Compound, Space group, System, Theory, Remark, Result, experiment
HfGeO4, "I-4m2, tetragonal", -, RPBE+U, -, reciprocal of the direction-averaged inverse hole effective mass 4.029 m_0, -
Zr2Se3S, -, 2D slab, GGA-PBE, -, mean nearest-neighbour distance 2.646 angstrom; out-of-plane distance between the outermost atoms 3.209 angstrom; lattice parameter a 7.523 angstrom; mean distance between the zirconium site and the 6 closest atoms 2.669 angstrom, -
rutile TiO2, -, shear strain of +1.5% between the [001] and [100] directions, GW (G0W0@PBE), -, computed lowest direct bandgap 3.199 eV, "unstrained TiO2 (rutile, P42/mnm): smallest direct gap 3.2 eV"
Mg3MnZn2O6, "P3m1, trigonal", "P3m1-type order, 12% pairs of dissimilar atoms", HSE06 hybrid DFT, -, magnetic moment 0.42 μB per atom, -
B6Sb5N, "P31m, trigonal", -, revPBE, -, reciprocal of the direction-averaged inverse hole effective mass 0.323 m_0, -
HfCr2CN2, "P-3m1, trigonal", external pressure of 2 GPa, GGA-PBE, doubtful, computed band-gap energy 0.00 eV, -
AuFeTe2, "Cm, monoclinic", -, SevenNet-0 (machine-learned potential), doubtful, enthalpy of formation 0.00 eV atom⁻¹, -
LaScSi2O7, "C2, monoclinic", external pressure of 4 GPa, WC, -, computed lowest direct bandgap 5.037 eV, -